First-principles data

DB_As + F (As back-bonded to 2 Ga and 1 In) near the Al2O3/In0.5Ga0.5As(110) interface, d = 0.6 Å into In0.5Ga0.5As, measured from interface 1 (Al2O3 on the upper (110) face of In0.5Ga0.5As)
functional: DFT (r2SCAN)
remark: one site in one model; one charge is only metastable; a lower structure may be missing; the passivant doesn't stay bonded at the defect; the defect moves or rebonds away from this site; the same calculation in HSE06 missed its lab check
energy of the 0/-1 transition level relative to the valence-band edge of In0.5Ga0.5As: -0.10 eV
energy of the 0/-2 transition level relative to the valence-band edge of In0.5Ga0.5As: -0.20 eV
energy of the -1/-2 transition level relative to the valence-band edge of In0.5Ga0.5As: -0.31 eV